Computed values

Calculations on the F_O–O_i pair in hexagonal lanthanum sesquioxide (space group P-3m1, no. 164) with HSE (remark: F_O–O_i(-1) has rearranged away from the named sites) yield a M_tot (q = -1) of 0 Bohr magnetons.
Calculations on the Mg_In–Mg_In pair in ZB indium monophosphide with HSE yield a M_tot (q = -2) of 0 Bohr magnetons.
With HSE, we obtain for the Sr_La–V_La pair in rhombohedral perovskite lanthanum aluminium oxide (remark: Sr_La–v_La(+1) has rearranged away from the named sites; the host may rearrange around Sr_La–v_La(+1); a lower state of Sr_La–v_La(+1) may be missing) a M_tot (q = +1) of 1 Bohr magnetons.
Calculations on Li_Al in wurtzite aluminium nitride (space group P63mc, no. 186) with HSE (remark: another spin is within 0.1 eV) yield a M_tot (q = +1) of 3 Bohr magnetons.
With HSE, we obtain for the Cl_O–Y_Al pair in sapphire (aluminum(III) oxide) a M_tot (q = +2) of 1 Bohr magnetons and a M_tot (q = +1) of 0 Bohr magnetons.
Calculations on Be on Ga's site next to interstitial Li in β-Ga2O3 (space group C2/m) with HSE yield a M_tot (q = +1) of 1 Bohr magnetons and a M_tot (q = 0) of 0 Bohr magnetons.
With HSE, we obtain for the V_Te–V_Zn pair in cubic zinc telluride (space group F-43m, no. 216) a M_tot (q = 0) of 0 Bohr magnetons and a M_tot (q = -2) of 0 Bohr magnetons.
Calculations on the Ca_Hf–H_i pair in monoclinic hafnium(IV) oxide (space group P21/c, no. 14) with HSE (remark: the host may rearrange around Ca_Hf–H_i(+1)) yield a M_tot (q = +1) of 0 Bohr magnetons.
With HSE, we obtain for the B_Si–H_i pair in β-trisilicon tetranitride a M_tot (q = 0) of 0 Bohr magnetons and a M_tot (q = -2) of 0 Bohr magnetons.
Calculations on the F_C–Si_C pair in 4H-carborundum with HSE yield a M_tot (q = +3) of 0 Bohr magnetons, a M_tot (q = +1) of 0 Bohr magnetons, a M_tot (q = 0) of 1 Bohr magnetons and a M_tot (q = -1) of 0 Bohr magnetons.
With HSE, we obtain for the Si_C–C_i pair in diamond (carbon) a M_tot (q = +1) of 1 Bohr magnetons, a M_tot (q = 0) of 0 Bohr magnetons and a M_tot (q = -2) of 0 Bohr magnetons.
Calculations on the Be_B–Mg_B pair in h-boron nitride (space group P63/mmc, no. 194) with HSE (remark: Be_B–Mg_B(-2) has rearranged away from the named sites) yield a M_tot (q = -2) of 0 Bohr magnetons.
With HSE, we obtain for the Al_Si–Y_Hf pair in zircon-type hafnium(IV) silicate a M_tot (q = -1) of 1 Bohr magnetons and a M_tot (q = -2) of 0 Bohr magnetons.
Calculations on Ga on Hf's site next to La on Hf's site in HfZrO4 (space group Pc) (an ordered alloy) with HSE (remark: the host may rearrange around Ga_Hf–La_Hf(0)) yield a M_tot (q = 0) of 0 Bohr magnetons.
Calculations on V_Ge in alpha-germanium with HSE yield a M_tot (q = -3) of 1 Bohr magnetons and a M_tot (q = -4) of 0 Bohr magnetons.
Calculations on the C_O–C_O pair in alpha-quartz silicon(IV) oxide (space group P3221, no. 154) with HSE (remark: the host may rearrange around C_O–C_O(+2)) yield a M_tot (q = +2) of 0 Bohr magnetons.